{"compound": "Ni₄MnGe₃", "space_group": "Im3̄m", "method": "optB86b-vdW", "remark": "not the ground state", "average volume per atom [Å³/atom]": 12.3}
{"compound": "chalcopyrite BeSiAs₂", "space_group": "I4̄2d", "method": "PBEsol", "average volume per atom [Å³/atom]": 18.8}
{"compound": "BaLaZr2O5", "space_group": "P4/mmm", "method": "HSE06", "remark": "doubtful: it includes the strain energy of another functional's geometry", "heat of formation [eV per atom]": -3.09}
{"compound": "ordered Ta₀.₅Nb₂.₅Si₂", "space_group": "P4/m", "method": "r2SCAN+D3(BJ)", "average volume per atom [Å³/atom]": 15.6}
{"compound": "Zr₂TiPd₂In₃", "space_group": "Amm2", "method": "PET-OMat-S (machine-learned potential)", "G_VRH [GPa]": 43.95, "aggregate Young's modulus Y (VRH) [GPa]": 115.7, "polycrystalline Poisson's ratio ν (Hill average)": 0.316, "vL (polycrystal) [km/s]": 4.479, "transverse sound velocity vt of the polycrystalline aggregate [km/s]": 2.324, "Debye temperature (elastic) [K]": 284.9}
{"compound": "ScOF", "space_group": "Pnma", "method": "HSE06+BSE", "binding energy E_bind of the lowest momentum-direct exciton [eV]": 1.159, "EX (lowest bright state) [eV]": 5.943, "index of refraction n at a wavelength of 589 nm accounting for electron-hole attraction": 1.984}
{"compound": "ordered MgS₀.₅Se₀.₅", "space_group": "I4̄2d", "system": "-3% biaxial strain in the (001) plane", "method": "r²SCAN", "remark": "without LO-TO splitting", "highest phonon wavenumber at q = 0 (without LO–TO splitting) [1/cm]": 357}
{"compound": "Mg₂SiO₄", "space_group": "P3̄m1", "system": "+1.5% biaxial strain in the (0001) plane", "method": "r²SCAN", "lattice parameter along the a axis [angstrom]": 6.014, "c lattice constant [angstrom]": 4.748, "ρ [g cm⁻³]": 3.142, "average distance from each atom to its closest neighbor [angstrom]": 1.774, "minimum first-shell distance around Si [angstrom]": 1.617, "largest Si–ligand distance in the first coordination shell [angstrom]": 1.659, "measured": "unstrained Mg2SiO4 (olivine, Pnma): density 3.2136 g/cm³ (298 K, X-ray diffraction)"}
{"compound": "MgPb₂S₃", "space_group": "Immm", "method": "AM05", "remark": "doubtful", "hole effective mass mh* harmonically averaged over directions [m_e]": 0.268}
{"compound": "Y₂LiSn", "space_group": "P4/mmm", "method": "HSE06", "remark": "without LO-TO splitting", "highest phonon wavenumber at q = 0 (without LO–TO splitting) [1/cm]": 345}
{"compound": "PdTe₅", "space_group": "P2/m", "method": "LDA", "heat of formation [eV per atom]": -0.18}
{"compound": "Pt₂CuAl", "space_group": "I4/mmm", "method": "PBEsol", "remark": "without LO-TO splitting", "highest phonon wavenumber at q = 0 (without LO–TO splitting) [1/cm]": 291}
{"compound": "HgIn₂Se₂", "space_group": "R3̄m", "method": "r²SCAN", "average volume per atom [Å³/atom]": 32.4}
{"compound": "Cu₃AgCl₄", "space_group": "I4̄2m", "system": "+1.6% biaxial strain in the (001) plane", "method": "evGW@r2SCAN", "calculated Eg (direct) [eV]": 2.222}
{"compound": "Ga3AlPAs3", "space_group": "Amm2", "method": "LDA", "calculated Eg (direct) [eV]": 0.763}
{"compound": "CaCu₂Si₂N", "space_group": "Fmmm", "method": "r²SCAN", "average DOS within approximately ±0.4 eV of the Fermi level [states/eV per atom]": 0.262}